{"formula": "oxygen vacancy occupied by one hydrogen atom in amorphous InGaZnO4 (quench rate 270 K/ps)", "case": "charge +1, with H bonded to Ga at 1.57 Å, and 2.73 Å from the nearest O", "xc": "DFT-r2SCAN", "remark": "a learned potential made the glass; this method's wavenumbers just missed their lab check", "highest harmonic vibrational frequency of H [cm-1]": 1854, "net atomic charge of H from Bader analysis [e]": -0.42}